DFT results

At the r2SCAN meta-GGA level, La3ScCo4Ge2Si2 (I4mm, no. 107) (remark: doubtful: the cell and its end members may not have kept one structure) shows an excess enthalpy over a mechanical mixture of P4mm La2Co2GeSi and P4mm Sc2Co2GeSi of 41.77 meV atom⁻¹. At the HSE06 hybrid DFT level, LaScCo2GeSi (Imm2, no. 44) (remark: doubtful: the cell and its end members may not have kept one structure) shows an excess enthalpy over a mechanical mixture of P4mm La2Co2GeSi and P4mm Sc2Co2GeSi of 143.8 meV atom⁻¹.